DFT results

When a neutral Nb vacancy (site 1 of 2) in Nb2WMoSi8 (space group Cmm2) (36-atom cell) is calculated with r2SCAN+SOC, the electronic density of states near the Fermi level (within about 0.4 eV) is 0.293 states/eV per atom. We ran HSE06 on the (11-20) surface of Ru5RhPt2 (space group P3m1) (5.4 Å film) (remark: doubtful: it includes the strain energy of another functional's geometry) and found that its γ_surf is 3.06 J m⁻².